{"formula": "ordered AlP₀.₅As₀.₅", "sg": "R3m, No. 160", "case": "-1% uniaxial strain parallel to [1-100]", "xc": "PBE+D4", "theoretical bandgap [eV]": 1.3}